DFT results

* a-Si3N4 with 4.3 NH2/nm² and 4.3 NH/nm², reaction N-H* + Ru(acac)3 → N-Ru(acac)2* + Hacac (Ru(acac)3 = tris(acetylacetonato)ruthenium) at a full inhibitor layer of acetic acid (bound by AcOH + NH2* → C2H3O2* + NH3; 4.3 per nm²), 1.16 nm² supercell: HSE06-D3(BJ)//r²SCAN+rVV10 (remark: not checked against measurements; from a constrained structure, not a true saddle; its edge-sharing tetrahedra may be unusually reactive; one patch of a glass that a learned potential made; the slab has a lower form) transition-state energy relative to the separated reactants 3.24 eV, ΔE_TS, inhibited minus uninhibited surface, each at its best site 2.90 eV